DFT results

MgAg2Al [Fm-3m] by vdW-DF-C09 => single-crystal elastic constant C44 68.60 GPa, Hill-averaged Poisson ratio 0.320